Calculated properties

Calculations on the reaction OH(surface) + HCl(g) → Cl(surface) + H2O(g) on hydroxylated monoclinic ZrO2(001), with 7.5 bridging OH per nm², after replacing 5.6 OH per nm² by Cl (1.07 nm² cell) with r2SCAN+rVV10 (remark: not checked against measurements) yield a mean differential reaction energy over the range from zero to this coverage of 0.03 eV and a mean ΔE_rxn from 3.7 nm⁻² up to this coverage of 0.11 eV.

Calculations on the reaction H2S(g) → S(surface) + H2(g) on S-covered 4H-SiC(11-20) (bare starting surface, 14.9 S nm⁻²) (1.07 nm² cell) with r2SCAN+rVV10 (remark: this method missed its lab check on metals; a rebuilt layer, which a real surface needn't reach) yield a mean differential reaction energy over the range from zero to this coverage of -0.59 eV.

With rev-vdW-DF2//r2SCAN+rVV10, we obtain for the reaction HBr(g) → Br(surface) + 1/2 H2(g) on Br-covered Al(100) at a coverage of 12.6 Br atoms/nm², starting from the clean surface (1.27 nm² cell) (remark: r2SCAN+rVV10 missed its lab check; a rebuilt layer, which a real surface needn't reach) a mean differential reaction energy over the range from zero to this coverage of -1.34 eV.

With RPBE//r2SCAN+rVV10, we obtain for the reaction OH(surface) + HCl(g) → Cl(surface) + H2O(g) on rearranged model of amorphous Al2O3 with OH termination in which chlorine replaces 5.4 OH groups per square nanometer (1.11 nm² cell) (remark: not checked against measurements; a rebuilt layer, which a real surface needn't reach; one patch of a glass that a learned potential made) a mean ΔE_rxn from 3.6 nm⁻² up to this coverage of 0.19 eV.

Calculations on the reaction H2S(g) → S(surface) + H2(g) on S adsorbed on clean Si(100)-p(2×2) with tilted dimers, 13.5 atoms/nm² (1.18 nm² cell) with rev-vdW-DF2//r2SCAN+rVV10 (remark: r2SCAN+rVV10 missed its lab check on metals; a rebuilt layer, which a real surface needn't reach) yield a mean differential reaction energy over the range from zero to this coverage of -1.30 eV.

With RPBE//r2SCAN+rVV10, we obtain for the reaction Br(g) → Br(surface) on Br-covered Mo(100) at a coverage of 1.3 Br atoms/nm², starting from the clean surface (0.79 nm² cell) (remark: r2SCAN+rVV10 missed its lab check; a rebuilt layer, which a real surface needn't reach; r2SCAN+rVV10's magnetism here may be an artefact) a mean differential reaction energy over the range from zero to this coverage of -3.63 eV.

Calculations on the reaction Cl(g) → Cl(surface) on Ge(111), with one Cl on each top Ge atom, after adsorbing 1.6 Cl per nm² (1.25 nm² cell) with RPBE//r2SCAN+rVV10 (remark: r2SCAN+rVV10 missed its lab check on metals; a rebuilt layer, which a real surface needn't reach) yield a mean differential reaction energy over the range from zero to this coverage of -1.45 eV.

With rev-vdW-DF2//r2SCAN+rVV10, we obtain for the reaction O(g) → O(surface) on diamond(111), with one H on each top C atom, after adsorbing 18.3 O per nm² (0.88 nm² cell) (remark: r2SCAN+rVV10 missed its lab check on metals) a mean differential reaction energy over the range from zero to this coverage of -4.55 eV.

Calculations on the reaction N(surface) + 3 HF(g) → 3 F(surface) + NH3(g) on GaN(0001), with three F for every four top Ga atoms, after replacing 2.9 N per nm² by 3 F each (1.05 nm² cell) with HSE06//r2SCAN+rVV10 (remark: not checked against measurements; a rebuilt layer, which a real surface needn't reach; the polar slab has an unscreened field) yield a mean differential reaction energy over the range from zero to this coverage of -2.37 eV and a mean ΔE_rxn from 1.9 nm⁻² up to this coverage of -2.87 eV.

Calculations on the reaction Cl(g) → Cl(surface) on initially bare In0.5Ga0.5As(110), after adsorbing 16.5 Cl per nm² (1.46 nm² cell) with HSE06//r2SCAN+rVV10 (remark: r2SCAN+rVV10 missed its lab check on metals; a rebuilt layer, which a real surface needn't reach; the alloy is an ordered stand-in) yield a mean differential reaction energy over the range from zero to this coverage of -2.63 eV.

With r2SCAN+rVV10, we obtain for the reaction HI(g) → I(surface) + 1/2 H2(g) on initially bare Rh(111), after adsorbing 5.4 I per nm² (0.75 nm² cell) (remark: this method missed its lab check; r2SCAN+rVV10's magnetism here may be an artefact) a mean differential reaction energy over the range from zero to this coverage of -2.40 eV.

With r2SCAN+rVV10, we obtain for the reaction O(surface) + 2 HBr(g) → 2 Br(surface) + H2O(g) on rutile GeO2 with 1.9 substitutions per nm² (2 Br for one O) on its originally clean (110) facet (1.07 nm² cell) (remark: not checked against measurements; sensitive to the slab's thickness) a mean differential reaction energy over the range from zero to this coverage of -1.30 eV and a mean ΔE_rxn from 0.9 nm⁻² up to this coverage of -1.28 eV.

With RPBE//r2SCAN+rVV10, we obtain for the reaction S(g) → S(surface) on S/TiN(100) with 8.4 S atoms nm⁻² adsorbed on the originally clean surface (0.71 nm² cell) (remark: not checked against measurements; a rebuilt layer, which a real surface needn't reach; the slab may be too thin) a mean differential reaction energy over the range from zero to this coverage of -3.15 eV.

With r2SCAN+rVV10, we obtain for the reaction 1/2 H2(g) → H(surface) on H/NbN(100) with 5.2 H atoms nm⁻² adsorbed on the originally clean surface (0.78 nm² cell) (remark: not checked against measurements; a rebuilt layer, which a real surface needn't reach) a mean differential reaction energy over the range from zero to this coverage of -0.06 eV and a mean ΔE_rxn from 2.6 nm⁻² up to this coverage of -0.08 eV.

With RPBE//r2SCAN+rVV10, we obtain for the reaction HF(g) → HF(surface, split or whole) on F-covered AlN(0001) having three F atoms for each four uppermost Al, at an adsorbed HF coverage of 6.0 nm⁻² (1.00 nm² cell) (remark: not checked against measurements; a rebuilt layer, which a real surface needn't reach; the polar slab has an unscreened field) a mean differential reaction energy over the range from zero to this coverage of -1.64 eV and a mean ΔE_rxn from 4.0 nm⁻² up to this coverage of -1.55 eV.

With r2SCAN+rVV10, we obtain for the reaction H2O(g) → O(surface) + H2(g) on O/GaAs(110) with 4.4 O atoms nm⁻² adsorbed on the originally clean surface (1.35 nm² cell) (remark: this method missed its lab check on metals; a rebuilt layer, which a real surface needn't reach) a mean differential reaction energy over the range from zero to this coverage of -0.11 eV.

Calculations on the reaction 1/2 S2(g) → S(surface) on 0.9 S atoms nm⁻² on initially bare CoSi2(111) ending in a Si-Co-Si trilayer (1.10 nm² cell) with rev-vdW-DF2//r2SCAN+rVV10 (remark: not checked against measurements) yield a mean differential reaction energy over the range from zero to this coverage of -1.89 eV.

Calculations on the reaction S(g) → S(surface) on S-covered Ru(10-10) at a coverage of 8.7 S atoms/nm², starting from the clean surface (0.92 nm² cell) with RPBE//r2SCAN+rVV10 (remark: r2SCAN+rVV10 missed its lab check; r2SCAN+rVV10's magnetism here may be an artefact) yield a mean differential reaction energy over the range from zero to this coverage of -5.03 eV.